DFT results

According to r²SCAN, Ti4Ga5Al (space group P4/m) has an Im ε_inter at ħω = 0.5 eV of 55, an Im ε_inter at ħω = 0.75 eV of 35, an Im ε_inter at ħω = 1 eV of 29, an Im ε_inter at ħω = 1.25 eV of 27, an Im ε_inter at ħω = 1.5 eV of 24 and an Im ε_inter at ħω = 2 eV of 20.
At the r²SCAN level, MgAgGa2 (space group No. 15) shows an Im ε_inter at ħω = 0.5 eV of 120, an Im ε_inter at ħω = 0.75 eV of 79, an Im ε_inter at ħω = 1 eV of 63, an Im ε_inter at ħω = 1.25 eV of 55, an Im ε_inter at ħω = 1.5 eV of 47 and an Im ε_inter at ħω = 2 eV of 24.
According to r²SCAN, CaSc3Se4 (space group Cmmm) has an Im ε_inter at ħω = 0.5 eV of 29, an Im ε_inter at ħω = 0.75 eV of 7.6, an Im ε_inter at ħω = 1 eV of 3.8, an Im ε_inter at ħω = 1.25 eV of 2.7, an Im ε_inter at ħω = 1.5 eV of 2.1 and an Im ε_inter at ħω = 2 eV of 1.4.
According to r²SCAN+rVV10, BaMgSb2 (space group P4/nmm) has an Im ε_inter at ħω = 3 eV of 10 and an Im ε_inter at ħω = 5 eV of 8.2.
At the r²SCAN level, Ba3Zn8Al3 (space group No. 71) shows an Im ε_inter at ħω = 3 eV of 12 and an Im ε_inter at ħω = 5 eV of 4.2.
According to r²SCAN, Hg4CdF12 (space group No. 139) has an Im ε_inter at ħω = 3 eV of 0.34 and an Im ε_inter at ħω = 5 eV of 1.8.
At the r²SCAN level, Ba2AgSn7 (space group No. 115) shows an Im ε_inter at ħω = 0.5 eV of 31, an Im ε_inter at ħω = 0.75 eV of 26, an Im ε_inter at ħω = 1 eV of 26, an Im ε_inter at ħω = 1.25 eV of 31, an Im ε_inter at ħω = 1.5 eV of 28 and an Im ε_inter at ħω = 2 eV of 22.
At the r²SCAN level, NiIr5Zn6 (space group No. 65) shows an Im ε_inter at ħω = 0.5 eV of 64, an Im ε_inter at ħω = 0.75 eV of 29, an Im ε_inter at ħω = 1 eV of 17, an Im ε_inter at ħω = 1.25 eV of 12, an Im ε_inter at ħω = 1.5 eV of 10 and an Im ε_inter at ħω = 2 eV of 12.
At the r²SCAN level, Ca3In2Sn4 (space group No. 12) shows an Im ε_inter at ħω = 3 eV of 19 and an Im ε_inter at ħω = 5 eV of 5.1.
According to r²SCAN, BaSn2 (space group Fd-3m) has an Im ε_inter at ħω = 0.5 eV of 148, an Im ε_inter at ħω = 0.75 eV of 43, an Im ε_inter at ħω = 1 eV of 24, an Im ε_inter at ħω = 1.25 eV of 12, an Im ε_inter at ħω = 1.5 eV of 11 and an Im ε_inter at ħω = 2 eV of 10.
At the r²SCAN level, Sr2AgGa4Ge3 (space group P-4m2) shows an Im ε_inter at ħω = 0.5 eV of 96, an Im ε_inter at ħω = 0.75 eV of 32, an Im ε_inter at ħω = 1 eV of 24, an Im ε_inter at ħω = 1.25 eV of 26, an Im ε_inter at ħω = 1.5 eV of 23 and an Im ε_inter at ħω = 2 eV of 24.
At the r²SCAN+rVV10 level, Ba2Ni3 (space group No. 164) shows an Im ε_inter at ħω = 3 eV of 7.9 and an Im ε_inter at ħω = 5 eV of 3.3.
According to r²SCAN, Ni2Cu3Zn4 (space group No. 12) has an Im ε_inter at ħω = 0.5 eV of 62, an Im ε_inter at ħω = 0.75 eV of 40, an Im ε_inter at ħω = 1 eV of 26, an Im ε_inter at ħω = 1.25 eV of 18, an Im ε_inter at ħω = 1.5 eV of 13 and an Im ε_inter at ħω = 2 eV of 11.
According to r²SCAN, MgRh3In3 (space group No. 166) has an Im ε_inter at ħω = 3 eV of 6.4 and an Im ε_inter at ħω = 5 eV of 6.7.
At the r²SCAN level, TaV2Au2 (space group No. 139) shows an Im ε_inter at ħω = 0.5 eV of 52, an Im ε_inter at ħω = 0.75 eV of 39, an Im ε_inter at ħω = 1 eV of 35, an Im ε_inter at ħω = 1.25 eV of 32, an Im ε_inter at ħω = 1.5 eV of 29 and an Im ε_inter at ħω = 2 eV of 28.
At the r²SCAN level, Sr2Au3Sn (space group No. 25) shows an Im ε_inter at ħω = 3 eV of 5.7 and an Im ε_inter at ħω = 5 eV of 5.9.
At the r²SCAN level, HfNiP (space group No. 194) shows an Im ε_inter at ħω = 3 eV of 13 and an Im ε_inter at ħω = 5 eV of 12.
At the r²SCAN level, ZrTi2Nb (space group P4/mmm) shows an Im ε_inter at ħω = 3 eV of 16 and an Im ε_inter at ħω = 5 eV of 11.
At the r²SCAN+rVV10 level, La5ScSe6 (space group No. 12) shows an Im ε_inter at ħω = 0.5 eV of 21, an Im ε_inter at ħω = 0.75 eV of 6.7, an Im ε_inter at ħω = 1 eV of 3.6, an Im ε_inter at ħω = 1.25 eV of 3.2, an Im ε_inter at ħω = 1.5 eV of 2.7 and an Im ε_inter at ħω = 2 eV of 2.3.
At the r²SCAN+rVV10 level, vanadium diselenide (space group No. 12) shows an Im ε_inter at ħω = 3 eV of 7.9 and an Im ε_inter at ħω = 5 eV of 7.5.
At the r²SCAN level, Sc6MnP2 (space group No. 189) shows an Im ε_inter at ħω = 0.5 eV of 23, an Im ε_inter at ħω = 0.75 eV of 34, an Im ε_inter at ħω = 1 eV of 37, an Im ε_inter at ħω = 1.25 eV of 25, an Im ε_inter at ħω = 1.5 eV of 22 and an Im ε_inter at ħω = 2 eV of 13.
At the r²SCAN level, Y3Cu2 (space group P4/mbm) shows an Im ε_inter at ħω = 0.5 eV of 56, an Im ε_inter at ħω = 0.75 eV of 46, an Im ε_inter at ħω = 1 eV of 35, an Im ε_inter at ħω = 1.25 eV of 25, an Im ε_inter at ħω = 1.5 eV of 27 and an Im ε_inter at ħω = 2 eV of 13.
According to r²SCAN, SrPd6Ga12 (space group No. 166) has an Im ε_inter at ħω = 0.5 eV of 86, an Im ε_inter at ħω = 0.75 eV of 61, an Im ε_inter at ħω = 1 eV of 55, an Im ε_inter at ħω = 1.25 eV of 44, an Im ε_inter at ħω = 1.5 eV of 36 and an Im ε_inter at ħω = 2 eV of 30.
According to r²SCAN, YCuC (space group No. 12) has an Im ε_inter at ħω = 0.5 eV of 37, an Im ε_inter at ħω = 0.75 eV of 31, an Im ε_inter at ħω = 1 eV of 22, an Im ε_inter at ħω = 1.25 eV of 18, an Im ε_inter at ħω = 1.5 eV of 16 and an Im ε_inter at ħω = 2 eV of 13.
At the r²SCAN+rVV10 level, BaLaCu2Sb2 (space group P-3m1) shows an Im ε_inter at ħω = 0.5 eV of 13, an Im ε_inter at ħω = 0.75 eV of 5.5, an Im ε_inter at ħω = 1 eV of 1.2, an Im ε_inter at ħω = 1.25 eV of 2.4, an Im ε_inter at ħω = 1.5 eV of 9.3 and an Im ε_inter at ħω = 2 eV of 21.
At the r²SCAN level, Ba2Pd5Ga4 (space group No. 69) shows an Im ε_inter at ħω = 3 eV of 7.7 and an Im ε_inter at ħω = 5 eV of 5.4.
At the r²SCAN level, Pu3CSb (space group No. 221) shows an Im ε_inter at ħω = 0.5 eV of 23, an Im ε_inter at ħω = 0.75 eV of 21, an Im ε_inter at ħω = 1 eV of 17, an Im ε_inter at ħω = 1.25 eV of 15, an Im ε_inter at ħω = 1.5 eV of 16 and an Im ε_inter at ħω = 2 eV of 16.
At the r²SCAN level, CoAl5 (space group I4/mcm) shows an Im ε_inter at ħω = 0.5 eV of 19, an Im ε_inter at ħω = 0.75 eV of 36, an Im ε_inter at ħω = 1 eV of 37, an Im ε_inter at ħω = 1.25 eV of 38, an Im ε_inter at ħω = 1.5 eV of 31 and an Im ε_inter at ħω = 2 eV of 31.
According to r²SCAN+rVV10, BaSrPdCu (space group No. 160) has an Im ε_inter at ħω = 0.5 eV of 22, an Im ε_inter at ħω = 0.75 eV of 31, an Im ε_inter at ħω = 1 eV of 19, an Im ε_inter at ħω = 1.25 eV of 15, an Im ε_inter at ħω = 1.5 eV of 14 and an Im ε_inter at ħω = 2 eV of 7.9.
According to r²SCAN, SrTaGe3 (space group No. 194) has an Im ε_inter at ħω = 3 eV of 17 and an Im ε_inter at ħω = 5 eV of 8.3.
According to r²SCAN, LiMg2Ga (space group No. 225) has an Im ε_inter at ħω = 3 eV of 14 and an Im ε_inter at ħω = 5 eV of 2.0.
According to r²SCAN, LaHfIr2Zn (space group No. 119) has an Im ε_inter at ħω = 0.5 eV of 64, an Im ε_inter at ħω = 0.75 eV of 49, an Im ε_inter at ħω = 1 eV of 38, an Im ε_inter at ħω = 1.25 eV of 26, an Im ε_inter at ħω = 1.5 eV of 19 and an Im ε_inter at ħω = 2 eV of 23.